Formula & System & Method & Remark & Change from the bulk in the spacing between cation layers 3 and 4 (counted from the polarization's positive face) [%] & Change from the bulk in the spacing between cation layers 4 and 5 (counted from the polarization's positive face) [%] & Change from the bulk in the spacing between cation layers 5 and 6 (counted from the polarization's positive face) [%] & Change from the bulk in the spacing between cation layers 6 and 7 (counted from the polarization's positive face) [%] \\
\hline
a free-standing (011) film of 8 cation layers cut from polar orthorhombic (Pca21) Hf0.5Zr0.5O2 & polar axis c, Hf and Zr in alternate planes, with 3 HCl taken up on each face per 37 Å² cell & r²SCAN+rVV10 & not checked against measurements; it may have no barrier to the lower form; only metastable & -0.2 & 0.4 & 2.1 & 3.0 \\